Simulation summary

Li3RhO3 [P1, triclinic] was studied in r2SCAN, where its E_f equals -1.65 eV per atom. Zr3Te3SeS [R-3m] was studied in r2SCAN, where its E_f equals -1.33 eV per atom. Gd2BeO4 [Cmc21, orthorhombic] was studied in r2SCAN, where its E_f equals -3.38 eV per atom. Within r2SCAN+rVV10, FePS3 [P-1, triclinic] is found to have an E_f of -0.42 eV per atom. Within r2SCAN+D4, PH2F3 [Cm, monoclinic] is found to have an E_f of -1.72 eV per atom. ZnB2S4 [Pc] was studied in r2SCAN, where its E_f equals -0.58 eV per atom. Sc2Ti2O7 [C2/m] was studied in HSE06, where its E_f equals -3.46 eV per atom. Within HSE06, ordered Rb0.2Li0.8Cl [I-4, tetragonal] is found to have an E_f of -1.95 eV per atom. Within r2SCAN, KIr2SnSb [P4/nmm, tetragonal] is found to have an E_f of -0.25 eV per atom. When CoF3 (R-3c) is measured, the formation enthalpy is -193.8 kcal/mol (298 K). Within r2SCANh, CoF3 [C2221, orthorhombic] is found to have an E_f of -2.30 eV per atom. Within r2SCAN, Nb2Se3 [P21/m, monoclinic] is found to have an E_f of -1.00 eV per atom. Within r2SCAN, GdAgSn2 [P4/mmm, tetragonal] is found to have an E_f of -0.43 eV per atom. Within r2SCAN+rVV10, Rb2TiSb2S6 [P-1, triclinic] is found to have an E_f of -1.02 eV per atom. Within r2SCAN, Rb3Na2Os2O11 [P1, triclinic] is found to have an E_f of -1.42 eV per atom. BaOs2P2 [I4/mmm] was studied in r2SCAN, where its E_f equals -0.81 eV per atom. Within PBE, Sc3MnSi3 [C2/m] is found to have an E_f of -0.74 eV per atom. WCuB [Cmcm, orthorhombic] was studied in PBE, where its E_f equals -0.09 eV per atom. Within r2SCAN+U, CoV2O5 [C2/c] is found to have an E_f of -2.15 eV per atom. Lu3Ni3Bi4 [I-43d, cubic] was studied in r2SCAN, where its E_f equals -0.52 eV per atom. Within r2SCAN+U, Sr3FeO5 [Immm, orthorhombic] is found to have an E_f of -2.55 eV per atom. As measured, MnTiO3 (R-3) has a formation enthalpy of -1359 kJ/mol (hexagonal, 298 K). pyrophanite (MnTiO3) [R-3] was studied in r2SCAN+rVV10, where its E_f equals -2.88 eV per atom. Ru2ReGa [Fm-3m, cubic] was studied in r2SCAN, where its E_f equals 0.02 eV per atom. Within r2SCAN+rVV10, MgMn4Te5 [P63/mmc, hexagonal] is found to have an E_f of -0.64 eV per atom. Within r2SCAN, Ta3WC2As2 [P3m1] is found to have an E_f of -0.44 eV per atom.